HSE06 gives V<sub>Sc</sub><sup>×</sup> in scandium hafnium nitride Sc<sub>3</sub>Hf<sub>5</sub>N<sub>8</sub> (space group R-3m) (32-atom supercell, elemental reference states) (remark: doubtful: it includes the strain energy of another functional's geometry) an E<sub>form</sub> of 3.31 eV.